## Au₂Ag₂Sr₇ (space group Imm2), 197Au Mössbauer resonance
r2SCAN meta-GGA results
quadrupole splitting ΔEQ of Au: 1.07 mm/s
electric field gradient Vzz at Au: 9.71 ×10²¹ V/m²
EFG asymmetry (Au): 0.52

## Ag6AuZn5 (space group Immm), 197Au Mössbauer spectrum
r2SCAN meta-GGA results
quadrupole splitting ΔEQ of Au: -0.30 mm/s
electric field gradient Vzz at Au: -2.56 ×10²¹ V/m²
EFG asymmetry (Au): 0.85

## Bi₂O₆Se (space group Ccce), substitutional La on the Bi site (La(Bi)), chemical potentials set by the host's decomposition products
r2SCAN with HSE06 band edges results
formation energy in the 0 charge state with the Fermi level at the valence band maximum: 0.15 eV

## ZnIn₂S₄ (2L)
r2SCAN+rVV10 results
remark: this method failed a lab check: work of separation
ideal work of separation: 0.289 J/m2

## YAuZn3 (space group P21/m), 197Au Mössbauer spectrum
r2SCAN meta-GGA results
quadrupole splitting ΔEQ of Au: 1.36 mm/s
electric field gradient Vzz at Au: 11.7 ×10²¹ V/m²
EFG asymmetry (Au): 0.80

## KPtF6 (space group R-3)
r2SCAN meta-GGA results
spin wave stiffness D: 240 meV Å²
exchange constant A: 0.84 pJ/m

## IrHf₄As (space group P4/mcc), 193Ir Mössbauer resonance
r2SCAN meta-GGA results
quadrupole splitting ΔEQ of Ir: -3.22 mm/s
electric field gradient Vzz at Ir: -20.9 ×10²¹ V/m²
EFG asymmetry (Ir): 0.00

## berlinite (AlPO4) (space group P3121), at 300 K
r2SCAN meta-GGA results
phonon thermal conductivity (κph): 5.3 W m-1 K-1
lattice thermal conductivity κ_pure of isotopically pure material: 5.3 W m-1 K-1
κ_lat (grain size 100 nm): 4.0 W m-1 K-1
phonon thermal diffusivity: 2.7 mm²/s
anharmonic phonon linewidth as a percentage of phonon frequency (weighted by heat capacity): 1.6

## γ-Ge₃N₄, electron transport
HSE06 + spin-orbit coupling results
Seebeck coefficient (1e+18 cm⁻³ doping, 900 K): -613 μV K⁻¹
Seebeck coefficient (1e+19 cm⁻³ doping, 900 K): -416 μV K⁻¹
Seebeck coefficient (1e+20 cm⁻³ doping, 900 K): -226 μV K⁻¹
Seebeck coefficient (1e+21 cm⁻³ doping, 900 K): -80 μV K⁻¹

## C₁₄H₁₆N₂O (space group P-1)
r2SCAN+rVV10 shifted to the HSE06 gap results
reciprocal dispersive power: 8.9

## MnCsH₃ (space group P6₃/mmc)
r2SCAN + spin-orbit coupling results
Mn orbital moment for magnetization along the c axis: 0.007 μ_B
Mn orbital moment for magnetization along [120]: 0.004 μ_B

## Sr₂P₆O₁₇ (space group P2₁), substitutional Gd on the Sr site (Gd(Sr)), 2a site at x = 0.19, y = 0, z = 0.38, growth conditions giving the lowest defect formation energy
r2SCAN with HSE06 band edges results
formation energy with the Fermi level at midgap: 1.05 eV

## MoLiRbO₄ (space group Cc)
r2SCAN meta-GGA results
rms displacement of Rb along the a axis at 298 K: 0.156 Å
rms displacement u_rms of Rb along [010] at T = 298 K: 0.161 Å
root-mean-square displacement of rubidium along the c axis at 298 K: 0.145 Å
rms displacement of Li along the a axis at 298 K: 0.138 Å
rms displacement u_rms of Li along [010] at T = 298 K: 0.138 Å
root-mean-square displacement of lithium along the c axis at 298 K: 0.133 Å

## SnSrS₂ (space group P2₁/c)
HSE06 + spin-orbit coupling results
zero-doping Seebeck coefficient at 900 K in the second most conductive principal direction: 205 μV K⁻¹

## Bi25GaO39 (space group P1), Ni on Ga's site
r2SCAN with HSE06 band edges results
transition level ε(-3/-1) measured down from the CBM: 0.19 eV

## Ir2Cu (space group P-3m1)
r2SCAN meta-GGA results
electric field gradient Vzz at Ir: 2.58 ×10²¹ V/m²
EFG asymmetry (Ir): 0.00
Ir quadrupolar coupling constant CQ (absolute value): 51.0 MHz
highest Ir NQR frequency: 25.5 MHz